Computed values

1. Na4OAt2 [I4/mmm, no. 139]: r2SCAN+rVV10 mean Bader charge (Na) 0.84 e, mean Bader charge (O) -1.62 e, mean Bader charge (At) -0.87 e
2. Sr8PdGe2 [C2/m, no. 12]: r²SCAN wavelength (dip in reflectance) 560 nm, reflectance (dip in reflectance) 40 %
3. C25H34O3 [P1, no. 1]: r2SCAN+rVV10 hole mass (along a) 1.9 m_e, hole mass (at 5° from the normal to the ac plane) 17 m_e
4. ScZrCoNi [F-43m, no. 216]: r²SCAN states at the Fermi level per eV per atom of its element (Sc 3d) 0.52, states at the Fermi level per eV per atom of its element (Zr 4d) 0.77, states at the Fermi level per eV per atom of its element (Co 3d) 0.38, states at the Fermi level per eV per atom of its element (Ni 3d) 0.78
5. Ni3AuGa2 [P4/mmm, no. 123]: r²SCAN nearest neighbours (Ni–Ga) 2.43 Å, nearest neighbours (Ni–Au) 2.70 Å
6. HfCu2Al5 [I4/mmm]: r²SCAN reflectance (450 nm) 55 %, reflectance (550 nm) 59 %, reflectance (633 nm) 56 %, reflectance (650 nm) 55 %
7. Gd5Ru2 [C2/c, no. 15]: r²SCAN net moment 5.31 μB/atom
8. TaPd6Au [P4/mmm]: r²SCAN interband ε2 (0.5 eV) 28, interband ε2 (0.75 eV) 17, interband ε2 (1 eV) 19, interband ε2 (1.25 eV) 25, interband ε2 (1.5 eV) 30, interband ε2 (2 eV) 45
9. Mg2Rh5CuSi2 [P4/mbm]: r²SCAN permittivity at 633 nm (ε1) -2.5, permittivity at 633 nm (ε2) 15
10. Y5ZnSi2 [I4/mcm]: r²SCAN energy of formation -0.58 eV/atom
11. Na4VS4 [I-42m, no. 121]: r2SCAN+rVV10 nearest neighbours (V–S) 2.23 Å, nearest neighbours (Na–S) 2.69 Å
12. Y2TiVO6 [P2_1/c, no. 14]: r2SCAN+U nearest neighbours (Ti–O) 1.96 Å, nearest neighbours (V–O) 2.10 Å, nearest neighbours (Y–O) 2.23 Å
13. Cs4Ge2S7 [C2/c, no. 15]: r2SCAN+rVV10 energy above hull 1 meV/atom, cohesive energy 3.60 eV/atom, density 3.54 g/cm³
14. ScRuGa2 [Fm-3m, no. 225]: r²SCAN absorption of a small sphere in water (400 to 700 nm) 16 μm²/μm³, absorption of a small sphere in water (700 to 1350 nm) 8.4 μm²/μm³
15. La2Au5Al3 [Ibam, no. 72]: r²SCAN nearest neighbours (Au–Al) 2.51 Å, nearest neighbours (La–Au) 3.15 Å
16. Sr3PdIn3Sn2 [P-62m]: r²SCAN shear modulus 29.3 GPa, Young's modulus 72.3 GPa, Poisson ratio 0.23, density 6.25 g/cm³, hydrostatic bulk modulus 45.4 GPa, universal anisotropy index 0.29